DFT results

LiGdO2 (Pnma), (100) surface, 11.3 Å film
functional: HSEsol
CBM depth below vacuum: 2.05 eV

BiO2 (C2/c, No. 15), (001) slab, 11.9-Å-thick slab
functional: DFT (PBEsol)
WF: 6.39 eV

CoNi5S8 (I-4m2)
functional: DFT-LDA
electronic DOS in a window of about ±0.4 eV centered on the Fermi energy: 0.610 states/eV per atom

Ti4NbGe3 (I4/mcm, No. 140), (100) slab, 10.0-Å-thick slab
functional: HSE06 hybrid DFT
WF: 4.21 eV

LiBa3Ru2O9 (P-3m1, No. 164), neutral V_O (next to 2 Ru), 30-site supercell
functional: r2SCAN meta-GGA
average outward displacement of the defect's nearest neighbors: 0.170 angstrom
maximum host-atom displacement Δr_max: 0.176 angstrom

Ag2CdSiS4 (Pmn21, No. 31), Bi_S (site 1 of 3), site fraction 1/16
functional: r2SCAN meta-GGA
total spin moment per cell: 1 μ_B
highest spin moment of any atom: 0.260 μ_B

Ba4Ti4P7N (I-42m)
functional: MACE-MPA-0 (machine-learned potential)
modulus of rigidity (Hill average): 17.48 GPa
VRH Young's modulus: 47.25 GPa
largest normal-mode wavenumber at the simulation cell's Brillouin-zone center: 418.9 cm⁻¹
enthalpy of mixing ΔH_mix from the P4/nmm end members BaTiN2 and BaTiP2: 50.68 meV per atom
polycrystalline Poisson's ratio ν (Hill average): 0.352
longitudinal wave speed cL in a polycrystal: 4.305 km/s

La3Ga2Ge4 (C2/m, No. 12), (110) slab, 12.0-Å-thick slab
functional: r2SCAN meta-GGA
electronic DOS in a window of about ±0.2 eV centered on the Fermi energy: 0.345 states/eV per atom

VNi3 (P63/mmc), (0001) surface, 8.2 Å film
functional: r2SCAN+rVV10
E_surf: 2.71 J/m2

Sc2Ir2O7 (Fd-3m, No. 227)
functional: r2SCAN-L
electronic DOS in a window of about ±0.4 eV centered on the Fermi energy: 0.503 states/eV per atom

Ru2CoNiGe4 (Cm, No. 8), (010) slab, 3.7-Å-thick slab
functional: vdW-DF-cx
WF: 4.65 eV

ordered V3Te0.5Se1.5 (Amm2, No. 38)
functional: rev-vdW-DF2
remark: doubtful: it relaxed to a cell whose proportions differ from the given one's by over 8%
mean atomic volume: 17.2 A^3/atom

MgZr2Rh (P4mm), neutral Zr vacancy (4-fold site), 32-atom cell
functional: r2SCAN meta-GGA
average outward displacement of the defect's nearest neighbors: 0.028 angstrom
maximum host-atom displacement Δr_max: 0.166 angstrom

MnFePdNi (P3m1), (11-20) surface, 5.1 Å film
functional: HSE06 hybrid DFT
remark: doubtful
WF: 4.21 eV

Cs3RbBr4 (Im-3m), I substituting for Br, 1 in 16
functional: HSE06 hybrid DFT
computed largest spacing between adjacent energy levels near the Fermi level: 5.098 eV
computed highest occupied to lowest unoccupied eigenvalue gap: 5.098 eV

Pt7Cu5 (C2/m, No. 12), (010) slab, 12.1-Å-thick slab
functional: r2SCAN meta-GGA
WF: 4.99 eV

Y2CoAg (P4/mmm, No. 123)
functional: MACE-MPA-0 (machine-learned potential)
bulk modulus B: 69 GPa

CaAuAl (P4/nmm, No. 129), Pb_Al, site fraction 1/8
functional: r2SCAN+SOC
electronic DOS in a window of about ±0.4 eV centered on the Fermi energy: 0.417 states/eV per atom

W3Se2Te4 (P-6m2, No. 187), Sb_Se, site fraction 1/8
functional: HSE06 hybrid DFT
remark: doubtful: it includes the strain energy of another functional's geometry
energy of substitution: 2.02 eV

In5AlP4Sb2 (P3m1), As substituting for Sb (site 1 of 2), 1 in 6
functional: r2SCAN meta-GGA
lattice parameter a: 4.252 angstrom
lattice parameter c: 21.00 angstrom
mean dopant–neighbour distance over the 4 closest atoms: 2.598 angstrom
ΔV/V (per-atom volumes): -1.268 %

Hf5In3 (Cmmm), neutral Hf vacancy (site 3 of 3), 32-atom cell
functional: r2SCAN+D3(BJ)
electronic DOS in a window of about ±0.4 eV centered on the Fermi energy: 0.782 states/eV per atom

RbLiSnBr5Cl (P1, No. 1)
functional: SevenNet-l3i5+D3(BJ) (machine-learned potential)
mean atomic volume: 33.0 A^3/atom

Sc2Mn3Zn3Cd (Cm)
functional: r2SCAN meta-GGA
remark: doubtful: the cell and its end members may not have kept one structure
enthalpy of mixing ΔH_mix from the Fmmm end members Sc2Mn3Zn4 and Sc2Mn3Cd4: 69.21 meV per atom

KScTeS (C2/m)
functional: DFT (PBEsol)
mean atomic volume: 27.4 A^3/atom